Computed values

4H polytype of SiC (P6₃mc) with antimony substituted for 6.25% of its silicon atoms (3.0×10²¹ dopants per cm³), periodic array of neutral dopants, site beside 4 C (quasi-cubic), at the undoped r2SCAN lattice, a competing form, moved to the site beside 4 C (hexagonal), site symmetry 3m / r2SCAN (remark: not checked against measurements) / E$_{rel}$ vs. the preferred configuration of 3m site symmetry 0.01 eV / average Sb nearest-neighbor distance 2.045 angstrom / minimum nearest-neighbour distance of Sb 2.039 angstrom / length of the longest bond between antimony and its nearest neighbours 2.063 angstrom / distance of Sb from the ideal lattice position 0.00 angstrom
methylated amorphous SiO$_{2}$ with 2.8 Si-CH$_{3}$/nm² and 1.4 OH/nm² (model of SiOCH), butanoic acid adsorbed, lateral cell area: 1.45 nm² / r²SCAN+rVV10 (remark: one patch of a glass that a learned potential made; the slab may have a lower form) / change in surface dipole moment per simulation cell upon adsorption (positive when its positive end faces outward) 0.10 e Å / adsorption-energy ZPE correction 0.06 eV / harmonic adsorption entropy at 250 °C and 1 bar -187 J/(mol K)